DFT results

According to hybrid DFT (HSE06), an O atom (bonded to 2 Si at 1.57 to 1.74 Å with an angle of 154°; 3.5 Å from the defect's centre; 4.7 Å into the amorphous SiO2 from the interface) at an O dangling bond (backed by one Si) (charge -1; 3.1 Å into the amorphous SiO2 from the interface) in a stack of SiO2/Si(001) (model 4) (remark: one small model of the interface) has a ground-state O partial charge from intrinsic atomic orbitals of -0.94 e.